Task: estimate the scalar-relativistic MP2 result for a neutral Br atom interacting with a neutral Kr atom in vacuum (lowest-energy state found, zero impact parameter, as a function of c.m. collision energy) (remark: not checked against measurements).
Answer: apsis of the collision at 1000 eV 0.619 Å

Q: What does r2SCAN+rVV10 give for the band of the O-C stretch of CH3 bonded to O (mixed with the Hf-O stretch of O bonded to C and Hf; the highest in wavenumber of 3 such; one mode per cell) at the reacting site after the step O-H* + Hf(OMe)4 → O-Hf(OMe)3* + MeOH on alpha-cristobalite SiO2 (101) surface carrying 4.9 × 10¹⁴ single silanols/cm² (1.6 nm² per periodic cell) (remark: the product may have lower forms)?
A: The ⟨d⟩ of the stretching bonds is 1.397 Å, the Cartesian IFC between the bonded atoms in the bond direction is 23.3 eV/Å² and the relative contribution of the named vibration to the band is 65 %.

Q: What does PBE0-D3(BJ)//ωB97X-D3(BJ) give for the product complex of the gas-phase reaction WF6 + Si(OH)(OSiH3)3 → W(OSi(OSiH3)3)F5 + HF (singlet; second reactant: a molecular model of a lone silanol; surface modeled: silica) (remark: not checked against measurements)?
A: The enthalpy relative to the separated reactants at 298 K is -44.1 kJ mol⁻¹.

Q: What does LC-ωPBE-D3(BJ)/SMD//B3LYP-D4 give for the aqueous cleavage of the Si-Ge bond of SiH2(GeH3)-GeH3 (a cluster model of SiGe) by water (helped by F⁻) (3 further explicit waters, etchant at 1 mol/L, direct path with no adduct) (remark: this method missed its lab check)?
A: The relative Gibbs energy of the pre-reactive complex (25 °C, separated reactants as zero) is 29.5 kJ mol⁻¹, the relative free energy of the post-cleavage intermediate carrying a new group on its center (25 °C, sum of isolated reactants set to zero) is 93.6 kJ mol⁻¹, the TS2 free energy referenced to the free reactants (H-transfer step, T = 25 °C) is 102.5 kJ mol⁻¹ and the relative Gibbs energy of the post-reaction complex (25 °C, separated reactants as zero) is -28.3 kJ mol⁻¹.

Q: What does r2SCAN give for Si-for-Al substitution at the CSL interface of Al3Sc(111) and Ti-terminated TiN(111) (interfacial solute density of one atom per 0.87 nm², 1:4 surface cells in coincidence at 0°, TiN side strained by -3.4% and -3.4%) (remark: not checked against measurements; an idealized interface, with no sites tried inside the TiN; the conductor would break within itself first)?
A: The free surface segregation energy, bulk Al3Sc substitutional site → Al3Sc fracture surface (negative when surface-bound) is -0.56 eV.

Task: estimate the r2SCAN + spin-orbit coupling result for PbInRh3S2 in No. 166 (structure optimized with r2SCAN).
Answer: average carrier speed at the Fermi level 3.69 ×10⁵ m/s

Task: estimate the LAK + Boltzmann transport with a constant mean free path result for Ga3Ta5 in No. 140 (structure optimized with r2SCAN) (remark: the same calculation in r2SCAN missed its lab check; so anisotropic that a polycrystal's value can lie far from the mean).
Answer: ordinary RH at 295 K (H ∥ a, low-field limit, negative if electron-like) 7.61 ×10⁻¹⁰ m³/C, low-field ordinary Hall coeff. (295 K, B ∥ c, n-type negative) 1.55 ×10⁻¹⁰ m³/C and low-field ordinary Hall constant at 295 K, averaged over field directions (positive if hole-like) 5.59 ×10⁻¹⁰ m³/C

Task: estimate the LAK on r2SCAN geometries result for 3C-SiC (F-43m) containing 3.0×10²¹ cm⁻³ of substitutional As_Si (6.25% of the Si sublattice) (neutral dopants arranged periodically, fixed undoped r2SCAN cell, without spin-orbit interaction) (remark: the same calculation in HSE06 missed its lab check).
Answer: m*e,opt of the undoped host in the RBA at matched carrier density 0.419 m₀ and bare plasma energy for the same number of electrons in the rigid bands of the undoped host 3.15 eV

Q: What does RPBE on r2SCAN geometries give for substitutional Co in Rh in No. 225 (remark: not checked against measurements)?
A: The solution energy of Co relative to bulk Co is 0.24 eV.

Q: What does r2SCAN give for NiSi in No. 62 (MnP-type, b < a < c, (001)[010] shear, all other stress components relaxed)?
A: The minimum acoustic wave modulus ρv_min² (8.8% shear strain) is 22.8 GPa.

Task: estimate the HSE06 on r2SCAN geometries result for an O atom (bonded to 2 In and 1 Ga; 3.31 Å from the defect) at an O vacancy (charge +2; the missing O was bonded to 1 In and 2 Ga; nearest metals Ga at 1.7 Å, Ga at 1.8 Å, In at 2.1 Å, Ga at 3.0 Å and Ga at 3.2 Å) in amorphous indium gallium oxide with an atomic In:Ga ratio of 1:1 (remark: such values missed their lab check; a learned potential made the glass).
Answer: ¹⁷O NMR quadrupolar coupling parameter C_Q 5.65 MHz

Q: What does HSE06 ΔSCF on r2SCAN+rVV10 geometries give for an S atom (bonded to H and C, and to Hf of the surface; donating an H bond to O) of intact adsorbed PhSH on hydroxylated monoclinic HfO2 (-111) facet with 2.3 terminal OH and 2.3 μ-OH groups per nm² (coverage 0.76 × 10¹⁴ cm⁻²) (remark: not checked against measurements)?
A: The core-level S 2p3/2 binding-energy shift (relative to S bonded to H and C in gaseous PhSH) is -1.03 eV.